DFT results

The etch step (*Ge)2(*SiH)SiH + H(g) → (*Ge)(*SiH)SiH2 + *Ge• (H• breaking the Si-Ge back bond, from the Si side; Ge in place of two of the site's Si neighbours) on Si(100)-(2×1), with one H on each dimer atom (1.18 nm² cell) was studied in r2SCAN+rVV10, where its zero-point correction to the reaction energy (from the separated reactants to the product) equals 0.19 eV.
Within r2SCAN+rVV10, the etch step (*Ge)2(*SiH)GeH + H(g) → (*Ge)(*SiH)GeH2 + *Ge• (H• breaking the Ge-Ge back bond) on (100)-(2×1) Si$_{0.5}$Ge$_{0.5}$ with one H on each dimer atom (1.22 nm² supercell) (remark: one random arrangement of the alloy) is found to have a zero-point correction to the reaction energy (from the separated reactants to the product) of 0.19 eV.